Calculated properties

WC gives L12 Fe₃Ni a total magnetic moment per atom of 2.0 μB/atom.

r2SCAN meta-GGA predicts that a (100) slab of AgCeSb₂ in No. 129 (4.4 Å thick film) has a total magnetic moment per atom of 0.3 μB/atom.